Computed values

hybrid DFT (HSE06) gives Mg_i in beta-trisilicon tetranitride (q = +2) a distance from Mg to N (the 6 nearest N) of 2.38 Å.
DFT (r2SCAN) gives Mg on B's site in BN in F-43m (charge -1) a distance from Mg to N (the 4 nearest N) of 1.82 Å and a stretching force constant between Mg and N (the 4 nearest N) of 20.2 eV/Å².